Simulation summary

Formula; System; Method; Remark; Areal density of O(film)–Fe(electrode) contacts [per nm²]; Minimum O(film)–Fe(electrode) interatomic distance d_min [Å]; ⟨d⟩ of O(film)–Fe(electrode) contacts [Å]; Areal density of K(film)–Fe(electrode) contacts [per nm²]; Minimum K(film)–Fe(electrode) interatomic distance d_min [Å]; ⟨d⟩ of K(film)–Fe(electrode) contacts [Å]
tetragonal P4mm KNbO3(001) ferroelectric capacitor with Fe(001) electrodes under short-circuit boundary conditions; 17 cation planes thick, ending in KO, bcc Fe strained to fit the film, abrupt single-domain model, at the interface that the polarization points toward; r2SCAN+rVV10; not checked against measurements; 6.3; 1.97; 1.97; 31.7; 2.68; 3.39